Simulation summary

formula; space group; case; theory; hole effective mass (harmonic mean over directions) [m_0]; strain energy E_s [meV/atom]; avg. in-plane stress (+ = tension) [GPa]
ordered Cd0.8Zn0.2S; R3m, no. 160; +1.6% biaxial strain in the (0001) plane; DFT (r2SCAN); 0.376; 3.552; 1.601